AgBiS2 (R-3m): calculated and measured properties

Lattice constant c: calculated: DFT-r2SCAN 18.99 Å; DFT-PBE 19.08 Å; DFT-PBEsol 18.48 Å | experiment: 19.06 Å (β, matildite)
Lattice constant a: calculated: DFT-r2SCAN 4.026 Å; DFT-PBEsol 3.989 Å; DFT-PBE 4.047 Å | experiment: 4.07 Å (β, matildite)